Computed values

When the cubic Si (110)/cubic K2SiF6 (110) interface is calculated with r²SCAN+rVV10, the interfacial work of separation is 0.22 J m-2, the shortest interfacial contact distance is 1.95 Å and the interface dipole is 1.75 eV.